Simulation summary

- Fe₅Pt₆Ga in Immm: r2SCAN nearest neighbours (Fe–Pt) 2.60 Å, nearest neighbours (Pt–Ga) 2.62 Å, nearest neighbours (Fe–Fe) 2.69 Å
- KBeF₃ in P2₁2₁2₁: r2SCAN nearest neighbours (Be–F) 1.51 Å, nearest neighbours (K–F) 2.61 Å
- Sc₂Ag₄Zn₃ in Fmmm: r2SCAN nearest neighbours (Zn–Zn) 2.51 Å, nearest neighbours (Ag–Ag) 2.66 Å, nearest neighbours (Sc–Ag) 2.95 Å
- Tl₃TeBr₇ in Cm: r2SCAN+rVV10 nearest neighbours (Te–Br) 2.71 Å, nearest neighbours (Tl–Br) 2.96 Å
- KZnPdCl₆ in C2: r2SCAN+rVV10 nearest neighbours (Pd–Cl) 2.33 Å, nearest neighbours (Zn–Cl) 2.36 Å, nearest neighbours (K–Cl) 3.07 Å
- Rb₃AgGe₄ in Pmmn: r2SCAN nearest neighbours (Ge–Ge) 2.54 Å, nearest neighbours (Ag–Ge) 2.65 Å, nearest neighbours (Rb–Ag) 3.41 Å
- SnWO₄ in P2₁/c: r2SCAN nearest neighbours (W–O) 1.78 Å, nearest neighbours (Sn–O) 2.15 Å
- Ca₂Pt₄Zn₃Ge in P-4m2: r2SCAN nearest neighbours (Pt–Zn) 2.47 Å, nearest neighbours (Pt–Ge) 2.50 Å, nearest neighbours (Ca–Zn) 3.18 Å